Computed values

Within PBE0-D3(BJ)/SMD//B3LYP-D4 with no outer waters and a literature proton hydration energy, H⁺ release from [Sn(OH)(H$_2$O)$_5$]³⁺ to form [Sn(OH)$_2$(H$_2$O)$_4$]²⁺ in aqueous solution (remark: the same calculation in ωB97M-V/SMD missed its lab check; the method's mean absolute error on like measurements is 4.1 log units) is found to have a pK_a at 25 °C of -12.5. Within r2SCAN-D4/SMD//B3LYP-D4 with no outer waters and a literature proton hydration energy, the aqueous equilibrium C6H11N3O2²⁺ ⇌ C6H10N3O2⁺ + H⁺ (ligand, in any protonation state: L-histidinate) (remark: the same calculation in ωB97M-V/SMD missed its lab check; the method's mean absolute error on like measurements is 3.4 log units) is found to have a pK_a at 25 °C of -0.8. the addition of H$_2$O to [Si(C$_3$H$_2$O$_4$)(OH)$_3$]⁻ with loss of H⁺ to form [Si(C$_3$H$_2$O$_4$)(OH)$_4$]²⁻ in aqueous media (ligand, in any protonation state: malonate) was studied in r2SCAN-D4/SMD//B3LYP-D4 with no outer waters and a literature proton hydration energy (remark: the same calculation in ωB97M-V/SMD missed its lab check; the method's mean absolute error on like measurements is 4.0 log units), where its pK_a at 25 °C equals 8.3. Within PBE0-D3(BJ)/SMD//B3LYP-D4 with no outer waters and a literature proton hydration energy, the solution-phase equilibrium [WO(OH)2(H2O)3]⁺ ⇄ [WO(OH)3(H2O)2] + H⁺ (solvent: water) (remark: the same calculation in ωB97M-V/SMD missed its lab check; the method's mean absolute error on like measurements is 4.1 log units) is found to have a pK_a at 25 °C of 0.2. the aqueous equilibrium [In(C5H7O2)(H2O)4]²⁺ ⇌ [In(C5H7O2)(OH)(H2O)3]⁺ + H⁺ (ligand, in any protonation state: acetylacetonate) was studied in PBE0-D3(BJ)/SMD//B3LYP-D4 with no outer waters and a literature proton hydration energy (remark: the same calculation in ωB97M-V/SMD missed its lab check; the method's mean absolute error on like measurements is 4.1 log units; a structure keeps a stray imaginary mode), where its pK_a at 25 °C equals 2.5. the aqueous acid–base equilibrium [ReO$_3$Cl(H$_2$O)$_2$] ⇌ H⁺ + [ReO$_3$Cl(OH)(H$_2$O)]⁻ was studied in ωB97M-V/C-PCM//B3LYP-D4 with no outer waters and a literature proton hydration energy (remark: the same calculation in ωB97M-V/SMD missed its lab check), where its pK_a at 25 °C equals -3.2. Within ωB97M-V/SMD//B3LYP-D4 with 12 explicit outer waters, the aqueous acid–base equilibrium [MoO$_2$(C$_6$H$_7$O$_7$)(OH)] ⇌ H⁺ + [MoO$_2$(C$_6$H$_6$O$_7$)(OH)]⁻ (ligand, in any protonation state: citrate) (remark: this method missed its lab check; the method's mean absolute error on like measurements is 1.6 log units) is found to have a pK_a at 25 °C of 0.7 and a ΔG°_rxn(25 °C) of 3.9 kJ/mol. the aqueous equilibrium C2H4N3⁺ ⇌ C2H3N3 + H⁺ (ligand, in any protonation state: 1,2,3-triazole) was studied in LC-ωPBE-D3(BJ)/SMD//B3LYP-D4 with no outer waters and a literature proton hydration energy (remark: the same calculation in ωB97M-V/SMD missed its lab check; the method's mean absolute error on like measurements is 3.8 log units), where its pK_a at 25 °C equals 0.8. Within PBE0-D3(BJ)/SMD//B3LYP-D4 with 12 explicit outer waters, the aqueous equilibrium [Ru(C2O4)(H2O)4]⁺ ⇌ [Ru(C2O4)(OH)(H2O)3] + H⁺ (ligand, in any protonation state: oxalate) (remark: the same calculation in ωB97M-V/SMD missed its lab check; the method's mean absolute error on like measurements is 2.2 log units) is found to have a pK_a at 25 °C of 3.9. Within ωB97M-V/SMD//B3LYP-D4 with 12 explicit outer waters plus a DLPNO-CCSD(T) correction found without them, the aqueous acid–base equilibrium [HfCl$_3$(OH)(H$_2$O)$_2$] ⇌ H⁺ + [HfCl$_3$(OH)$_2$(H$_2$O)]⁻ (remark: the same calculation in ωB97M-V/SMD missed its lab check; the method's mean absolute error on like measurements is 1.9 log units) is found to have a pK_a at 25 °C of 3.8. Within ωB97M-V/C-PCM//B3LYP-D4 with no outer waters and a literature proton hydration energy, the aqueous-phase conversion of [Sn(OH)$_3$(H$_2$O)$_3$]⁺ to [Sn(OH)$_4$(H$_2$O)$_2$] with release of H⁺ (remark: the same calculation in ωB97M-V/SMD missed its lab check) is found to have a pK_a at 25 °C of -3.4. H⁺ release from [Ru(NH$_3$)$_4$(H$_2$O)$_2$]³⁺ to form [Ru(NH$_3$)$_4$(OH)(H$_2$O)]²⁺ in aqueous solution was studied in PBE0-D3(BJ)/SMD//B3LYP-D4 with 12 explicit outer waters (remark: the same calculation in ωB97M-V/SMD missed its lab check; the method's mean absolute error on like measurements is 2.2 log units), where its pK_a at 25 °C equals 2.3. the aqueous-phase conversion of [Mn(NO$_3$)(H$_2$O)$_5$]⁺ to [Mn(NO$_3$)(OH)(H$_2$O)$_4$] with release of H⁺ (ligand, in any protonation state: nitrate) was studied in PBE0-D3(BJ)/SMD//B3LYP-D4 with 12 explicit outer waters (remark: the same calculation in ωB97M-V/SMD missed its lab check; the method's mean absolute error on like measurements is 2.2 log units), where its pK_a at 25 °C equals 5.5. the aqueous-phase conversion of [Pt(OH)$_3$(H$_2$O)$_3$]⁺ to [Pt(OH)$_4$(H$_2$O)$_2$] with release of H⁺ was studied in DLPNO-CCSD(T)/CBS//B3LYP-D4 plus ωB97M-V/SMD solvation with no outer waters and a literature proton hydration energy (remark: the same calculation in ωB97M-V/SMD missed its lab check; the method's mean absolute error on like measurements is 4.4 log units), where its pK_a at 25 °C equals 2.2. the aqueous equilibrium C6H20N4²⁺ ⇌ C6H19N4⁺ + H⁺ (ligand, in any protonation state: triethylenetetramine) was studied in ωB97M-V/C-PCM//B3LYP-D4 with no outer waters and a literature proton hydration energy (remark: the same calculation in ωB97M-V/SMD missed its lab check), where its pK_a at 25 °C equals 5.4. Within r2SCAN-D4/SMD//B3LYP-D4 with no outer waters and a literature proton hydration energy, the acid dissociation [TiO(H$_2$O)$_5$]²⁺ ⇌ [Ti(OH)$_3$(H$_2$O)$_3$]⁺ + H⁺ in water (remark: the same calculation in ωB97M-V/SMD missed its lab check; the method's mean absolute error on like measurements is 4.0 log units) is found to have a pK_a at 25 °C of -6.2. the aqueous equilibrium [RuO2F(OH)(H2O)] ⇌ [RuO2F(OH)2]⁻ + H⁺ was studied in LC-ωPBE-D3(BJ)/SMD//B3LYP-D4 with no outer waters and a literature proton hydration energy (remark: the same calculation in ωB97M-V/SMD missed its lab check; the method's mean absolute error on like measurements is 4.1 log units; a closed shell was kept, though an open one is lower), where its pK_a at 25 °C equals 4.2. the aqueous-phase conversion of [Zn(C$_2$H$_7$O$_7$P$_2$)(H$_2$O)$_4$]⁺ to [Zn(C$_2$H$_6$O$_7$P$_2$)(H$_2$O)$_4$] with release of H⁺ (ligand, in any protonation state: 1-hydroxyethane-1,1-diphosphonate) was studied in ωB97M-V/SMD//B3LYP-D4 with 12 explicit outer waters (remark: this method missed its lab check; the method's mean absolute error on like measurements is 1.6 log units), where its pK_a at 25 °C equals 2.3 and its ΔG°_rxn(25 °C) equals 13.4 kJ/mol. Within PBE0-D3(BJ)/SMD//B3LYP-D4 with 12 explicit outer waters, [WO$_2$(HPO$_4$)(OH)(H$_2$O)$_2$]⁻ = [WO$_2$(HPO$_4$)(OH)$_2$(H$_2$O)]²⁻ + H⁺ (aqueous) (ligand, in any protonation state: phosphate) (remark: the same calculation in ωB97M-V/SMD missed its lab check; the method's mean absolute error on like measurements is 2.2 log units) is found to have a pK_a at 25 °C of 4.3. the aqueous equilibrium [CoF2(H2O)4] ⇌ [CoF2(OH)(H2O)]⁻ + 2 H2O + H⁺ was studied in ωB97M-V/C-PCM//B3LYP-D4 with no outer waters and a literature proton hydration energy (remark: the same calculation in ωB97M-V/SMD missed its lab check), where its pK_a at 25 °C equals 10.1. Within ωB97M-V/C-PCM//B3LYP-D4 with no outer waters and a literature proton hydration energy, the aqueous equilibrium [Ti(H2O)7]⁴⁺ ⇌ [Ti(OH)(H2O)5]³⁺ + H2O + H⁺ (remark: the same calculation in ωB97M-V/SMD missed its lab check) is found to have a pK_a at 25 °C of -37.3. the acid dissociation [Hg(OH)(H$_2$O)$_3$]⁺(aq) ⇌ [Hg(OH)$_2$(H$_2$O)](aq) + H$_2$O + H⁺(aq) was studied in PBE0-D3(BJ)/SMD//B3LYP-D4 with 12 explicit outer waters (remark: the same calculation in ωB97M-V/SMD missed its lab check; the method's mean absolute error on like measurements is 2.2 log units), where its pK_a at 25 °C equals 2.6. the loss of H⁺ from C$_3$H$_4$N$_2$ to give C$_3$H$_3$N$_2$⁻ in water (ligand, in any protonation state: imidazole) was studied in ωB97M-V/SMD//B3LYP-D4 with 12 explicit outer waters plus a DLPNO-CCSD(T) correction found without them (remark: the method's mean absolute error on like measurements is 1.0 log units), where its pK_a at 25 °C equals 15.3. Within PBE0-D3(BJ)/SMD//B3LYP-D4 with no outer waters and a literature proton hydration energy, the acid dissociation [In(HO$_2$)(H$_2$O)$_5$]²⁺ ⇌ [In(HO$_2$)(OH)(H$_2$O)$_4$]⁺ + H⁺ in water (ligand, in any protonation state: peroxide) (remark: the same calculation in ωB97M-V/SMD missed its lab check; the method's mean absolute error on like measurements is 4.1 log units) is found to have a pK_a at 25 °C of 1.9.